First-principles data

ReW2, (001) surface slab, film thickness ~13 Å, {110}-oriented with respect to the parent cubic axes, Mo in place of the outermost W by WC => electronic DOS g(EF) 0.947 states/eV per atom
Rh (rhodium), (111) facet, film 10.9 angstroms in thickness by PBE => electronic DOS g(EF) 1.692 states/eV per atom
GaSTeTl (R3m), atomically thin sheet, 1-layer-thick film by PBEsol+D3(BJ)-ATM => electronic DOS g(EF) 0.305 states/eV per atom
Co (cobalt), (111) surface slab, roughly 10 Å in thickness, outermost Co sites occupied by Pd by LDA => electronic DOS g(EF) 1.103 states/eV per atom, spin polarization P close to the Fermi level -65.74 %, maximum local spin moment 1.731 μB
O4TiW (001) surface (P-421m), film 11.6 angstroms in thickness by LDA => electronic DOS g(EF) 0.463 states/eV per atom
NiPtSi2 (010) surface (Pmn21), film 10.8 angstroms in thickness by r2SCAN => electronic DOS g(EF) 0.247 states/eV per atom
ordered NiGe0.5Si0.5 (010) surface (Pmc21), film 5.6 angstroms in thickness by r²SCAN+rVV10 => electronic DOS g(EF) 0.647 states/eV per atom
AgTi3 (111) surface (Pm-3m), film 7.0 angstroms in thickness by PBEsol (remark: doubtful) => electronic DOS g(EF) 1.523 states/eV per atom